Simulation summary

compound  space group  system  functional  strain energy [meV atom⁻¹]  mean in-plane normal stress in the tension-positive convention [GPa]
InAl3N2As2  P3m1  under biaxial strain of -1% in the (11-20) plane  PET-OMAD-S (machine-learned potential)  1.605  -1.498